First-principles data

| formula | symmetry | method | remark | formation enthalpy [eV per atom] |
|---|---|---|---|---|
| Ni1 V2 | Fmmm, #69 | RPA@r2SCAN | - | -0.1 |
| ordered Hg0.2Zn0.8S0.8Te0.2 | R3m, #160 | PET-MAD-S 1.6 (machine-learned potential) | - | -0.7 |
| lithium tetrabromozincate | I-4, #82 | DFT-PBEsol | - | -1.4 |
| Pt2S3Te | P3m1 | rVV10 | - | -0.4 |
| ordered Mg0.4Cd0.2Zn0.4O | R3m, #160 | MACE-MPA-0 (machine-learned potential) | - | -1.9 |
| ordered In0.25Ga0.75Sb0.75As0.25 | Pm, #6 | DFT-r2SCAN | - | -0.3 |
| Hg1 Mg2 Se1 Te2 | Cm, #8 | DFT-HSE06 | - | -0.9 |
| Au2 F8 Mg1 | C2/m, #12 | r2SCAN+rVV10+SOC | - | -1.9 |
| Au3 Rb1 Si1 | R3m, #160 | N12 | - | -0.2 |
| Au2 Cu1 Ni1 | Pmmm, #47 | DFT (LDA) | doubtful: it includes the strain energy of another functional's geometry | 0.0 |
| Pt1 Si1 Ti1 | P63mc, #186 | DFT-PBEsol | - | -1.0 |
| ordered Al0.5Ga0.5P0.5As0.25Sb0.25 | Pmm2, #25 | DFT-PBEsol | - | -0.3 |
| Ge1 Hf3 | Pm-3m, #221 | DFT-PBEsol | - | -0.3 |
| In2Hf2O7 | C2/m | MACE-MPA-0 (machine-learned potential) | - | -2.7 |
| Ba1 Cl1 F5 Si1 | I4mm, #107 | rSCAN | doubtful: it includes the strain energy of another functional's geometry | -3.4 |
| Ta2Nb2V2AsP5 | Cm | DFT-HSE06 | doubtful: it includes the strain energy of another functional's geometry | -1.0 |